Simulation summary

MgP2 in I4122, tetragonal by DFT (r2SCAN) -> effective mass of electrons 0.22 m₀
Cd4SnTe5 in R3m, rhombohedral by AM05 -> effective mass of electrons 0.15 m₀
RbCsZn2AsP in C2/m, monoclinic by DFT (r2SCAN) (remark: doubtful) -> effective mass of electrons 0.40 m₀
InAlGa2S6 in Cm, monoclinic by DFT (r2SCAN) -> effective mass of electrons 0.18 m₀
HfTa2O7 in Pa-3, cubic by DFT-PBEsol -> effective mass of electrons 0.73 m₀
LiCuInAlTe2S2 in P1, triclinic by DFT-PBEsol -> effective mass of electrons 0.18 m₀
strontium carbonate in P21/m, monoclinic by DFT-PBEsol -> effective mass of electrons 1.26 m₀
NaAlSnTe3Se in P1, triclinic by DFT (r2SCAN) -> effective mass of electrons 0.57 m₀
ZnCdP4 in Pc, monoclinic by DFT-PBEsol -> effective mass of electrons 0.54 m₀
MgCdHgZnS4 in Pm, monoclinic by DFT-PBEsol -> effective mass of electrons 0.14 m₀
Cs3CuF6 in P-1, triclinic by HISS (remark: doubtful) -> effective mass of electrons 2.68 m₀
Na2HfI6 in R-3, rhombohedral by TASK (remark: doubtful) -> effective mass of electrons 2.19 m₀
CsBaHgSb in F-43m, cubic by DFT (LDA) -> effective mass of electrons 0.16 m₀
YGaO3 in R32, rhombohedral by hybrid DFT (HSE06) -> effective mass of electrons 0.37 m₀
LiCa2AgF6 in R3, rhombohedral by DFT-PBEsol -> effective mass of electrons 0.65 m₀
KCdP in P63/mmc by vdW-DF3-opt1 (remark: doubtful: the gap is so narrow that the bands may be inverted) -> effective mass of electrons 0.04 m₀
NaCuS in P4/nmm, tetragonal by mBEEF -> effective mass of electrons 0.21 m₀
Rb2TiBr2Cl4 in I4/mmm, tetragonal by DFT (LDA) (remark: doubtful) -> effective mass of electrons 2.05 m₀
Si3Ge7 in R3m, rhombohedral by MS-PBEl -> effective mass of electrons 0.26 m₀
In2AlPAs2 in Cm, monoclinic by hybrid DFT (HSE06) -> effective mass of electrons 0.08 m₀
PbSc2HfO6 in R3, rhombohedral by optB88-vdW -> effective mass of electrons 1.12 m₀
Mg3HfTi2Ir3Ga3 in Imm2, orthorhombic by TM (remark: doubtful) -> effective mass of electrons 2.27 m₀
Cs3KH4 in Cmmm, orthorhombic by DFT (r2SCAN) -> effective mass of electrons 0.50 m₀
Pb6Se5Te in C2/m, monoclinic by DFT-PBEsol (remark: doubtful: the gap is so narrow that the bands may be inverted) -> effective mass of electrons 0.11 m₀
MgZnSe2 in I-42d, tetragonal by hybrid DFT (HSE06) -> effective mass of electrons 0.17 m₀
InGaTeS5 in P1, triclinic by DFT (r2SCAN) -> effective mass of electrons 1.11 m₀
BiSc3In2N6 in P3m1, trigonal by HSEsol -> effective mass of electrons 0.49 m₀
Sc5Ga3N8 in Immm by DFT-PBEsol (remark: doubtful) -> effective mass of electrons 0.29 m₀
BeHgZn3S3Te2 in Cm by DFT-PBEsol -> effective mass of electrons 0.12 m₀
Ag2InGaGeO6 in C2, monoclinic by DFT (r2SCAN) -> effective mass of electrons 0.39 m₀
elpasolite Cs2NaLuBr6 by N12 -> effective mass of electrons 0.32 m₀
Sc2InYN4 in P4mm by DFT-PBEsol -> effective mass of electrons 0.24 m₀